TiPtSSe3 (space group Pm), -0.75% biaxial strain in the (100) plane by r2SCAN+D3(BJ) => total energy per atom referenced to zero strain 1.169 meV per atom, mean biaxial stress (tension positive) -1.208 GPa
zinc-blende AlP, uniaxial strain ∥ [111]: +2.4% by r2SCAN+D3(BJ)-ATM => total energy per atom referenced to zero strain 5.875 meV per atom, tension-positive uniaxial stress 3.860 GPa
orthorhombic TiS<sub>3</sub> (space group No. 63), biaxially strained by -1.5% in the (010) plane by r2SCAN+D3(BJ) => total energy per atom referenced to zero strain 4.419 meV per atom, mean biaxial stress (tension positive) -2.604 GPa
monoclinic KSeO<sub>2</sub>F (space group No. 11), uniaxial strain ∥ [100]: -0.8% by r2SCAN meta-GGA => total energy per atom referenced to zero strain 0.156 meV per atom, tension-positive uniaxial stress -0.347 GPa
rock-salt ZrC (space group Fm-3m), +3% biaxial strain in the (110) plane, other dimensions held by PET-OMAD-S (machine-learned potential) => total energy per atom referenced to zero strain 37.44 meV per atom, mean biaxial stress (tension positive) 13.90 GPa
tetragonal ordered BaZr<sub>0.5</sub>Ti<sub>0.5</sub>N<sub>2</sub> (space group No. 99), +2.4% (001) biaxial strain, out-of-plane dimension fixed by DFT (PBEsol) => total energy per atom referenced to zero strain 16.48 meV per atom, mean biaxial stress (tension positive) 6.450 GPa
rhombohedral AlB<sub>4</sub>N<sub>5</sub> (space group No. 160), biaxially strained by +1% in the (0001) plane by r2SCAN meta-GGA => total energy per atom referenced to zero strain 3.152 meV per atom, mean biaxial stress (tension positive) 7.948 GPa
cubic RuYNaH<sub>6</sub> (space group No. 216), -2.4% (111) biaxial strain, out-of-plane dimension fixed by vdW-DF-cx => total energy per atom referenced to zero strain 6.163 meV per atom, mean biaxial stress (tension positive) -4.700 GPa
Hg2Te2Se3S (space group Cm), -0.75% biaxial strain in the (001) plane by r2SCAN+D3(BJ) => total energy per atom referenced to zero strain 1.035 meV per atom, mean biaxial stress (tension positive) -0.838 GPa
Ca2Cu2PAs (space group P-6m2), +1.6% uniaxial strain along [1-100] by BLYP => total energy per atom referenced to zero strain 2.070 meV per atom, tension-positive uniaxial stress 2.017 GPa
SbS (space group P-3m1), +2.25% shear strain between [11-20] and [0001] by PET-OMat-S+D3(BJ) (machine-learned potential) => total energy per atom referenced to zero strain 0.804 meV per atom, shearing stress (τ) 0.449 GPa
trigonal Zn<sub>4</sub>Hg<sub>2</sub>S<sub>3</sub>Se<sub>3</sub> (space group No. 156), uniaxial strain ∥ [0001]: -2% by PET-OMAD-S (machine-learned potential) => total energy per atom referenced to zero strain 2.571 meV per atom, tension-positive uniaxial stress -1.778 GPa
monoclinic OsRbCsO<sub>2</sub>F<sub>4</sub> (space group No. 8), biaxially strained by +3% in the (001) plane by SOGGA11 => total energy per atom referenced to zero strain 3.172 meV per atom, mean biaxial stress (tension positive) 0.991 GPa
cubic ordered K<sub>0.5</sub>Na<sub>0.5</sub>TaO<sub>3</sub> (space group No. 225), biaxially strained by -4.5% in the (001) plane by MACE-MPA-0 (machine-learned potential) => total energy per atom referenced to zero strain 83.89 meV per atom, mean biaxial stress (tension positive) -26.02 GPa
In4P2AsSb (space group P3m1), -2% biaxial strain in the (0001) plane by WC => total energy per atom referenced to zero strain 9.413 meV per atom, mean biaxial stress (tension positive) -2.469 GPa
tetragonal SnZrO<sub>4</sub> (space group No. 119), biaxially strained by +0.8% in the (001) plane by rigid-ion Morse (force field) => total energy per atom referenced to zero strain 2.342 meV per atom, mean biaxial stress (tension positive) 3.368 GPa
BaPb2V6O18 (space group C2), +4.5% shear strain between [001] and [010] by r2SCAN meta-GGA => total energy per atom referenced to zero strain 2.033 meV per atom, shearing stress (τ) 0.958 GPa
CuBS2 (space group I-42d), +0.5% uniaxial strain along [110] by DFT-LDA => total energy per atom referenced to zero strain 0.183 meV per atom, tension-positive uniaxial stress 0.993 GPa
triclinic ordered Mo<sub>0.75</sub>W<sub>0.25</sub>O<sub>3</sub> (space group No. 1), biaxially strained by +3% in the (001) plane by DFT (PBEsol) => total energy per atom referenced to zero strain 0.951 meV per atom
rhombohedral ordered Mg<sub>0.2</sub>Zn<sub>0.8</sub>Se<sub>0.6</sub>Te<sub>0.4</sub> (space group No. 160), biaxially strained by -1% in the (0001) plane by r2SCAN+rVV10 => total energy per atom referenced to zero strain 1.756 meV per atom, mean biaxial stress (tension positive) -1.123 GPa
monoclinic ordered Ge<sub>0.875</sub>Si<sub>0.125</sub> (space group No. 8), under +4.5% shear between [100] and [010] by GFN1-xTB (tight binding) => total energy per atom referenced to zero strain 4.554 meV per atom, shearing stress (τ) 1.316 GPa
alpha-Ti, uniaxial strain ∥ [0001]: -2% by GFN1-xTB (tight binding) => total energy per atom referenced to zero strain 3.372 meV per atom, tension-positive uniaxial stress -3.565 GPa
orthorhombic ordered Hg<sub>0.8</sub>Zn<sub>0.2</sub>Se<sub>0.4</sub>Te<sub>0.6</sub> (space group No. 44), under +4.5% shear between [001] and [010] by DFT (PBEsol) => total energy per atom referenced to zero strain 4.222 meV per atom, shearing stress (τ) 0.981 GPa
tetragonal ordered PtS<sub>0.5</sub>Se<sub>0.5</sub> (space group No. 115), ε = -3% along [110], all other strain components zero by r2SCAN meta-GGA => total energy per atom referenced to zero strain 7.708 meV per atom, tension-positive uniaxial stress -4.085 GPa
tetragonal Ba<sub>4</sub>PBiO (space group No. 107), under +1.5% shear between [100] and [001] by r2SCAN meta-GGA => total energy per atom referenced to zero strain 0.405 meV per atom, shearing stress (τ) 0.246 GPa
tetragonal AlBAs<sub>2</sub> (space group No. 115), +1% (001) biaxial strain, out-of-plane dimension fixed by r2SCAN meta-GGA => total energy per atom referenced to zero strain 2.413 meV per atom, mean biaxial stress (tension positive) 2.111 GPa
trigonal CoFe<sub>2</sub> (space group No. 164), +3% (0001) biaxial strain, out-of-plane dimension fixed by PET-OMat-S (machine-learned potential) => total energy per atom referenced to zero strain 27.32 meV per atom, mean biaxial stress (tension positive) 12.22 GPa
cubic BiNiHf (space group No. 216), biaxially strained by -3% in the (110) plane by SevenNet-0 (machine-learned potential) => total energy per atom referenced to zero strain 13.25 meV per atom, mean biaxial stress (tension positive) -3.853 GPa
triclinic Al<sub>2</sub>CdSeTe<sub>3</sub> (space group No. 1), uniaxial strain ∥ [010]: +3% by PET-OMat-S (machine-learned potential) => total energy per atom referenced to zero strain 2.394 meV per atom, tension-positive uniaxial stress 0.820 GPa
Y2LuAlO6 (space group R-3, #148), under biaxial strain of +2% in the (10-10) plane by SevenNet-l3i5+D3(BJ) (machine-learned potential) => total energy per atom referenced to zero strain 7.836 meV per atom, mean biaxial stress (tension positive) 5.116 GPa
cubic HoBa<sub>2</sub>SbO<sub>6</sub> (space group No. 225), biaxially strained by -3% in the (001) plane by r2SCAN meta-GGA (remark: not the ground state; doubtful: the run may have ended in a false, metastable or unconverged electronic or spin state) => total energy per atom referenced to zero strain 126.7 meV per atom
paratellurite (TeO<sub>2</sub>), ε = +2.4% along [100], all other strain components zero by r2SCAN meta-GGA => total energy per atom referenced to zero strain 1.387 meV per atom, tension-positive uniaxial stress 1.219 GPa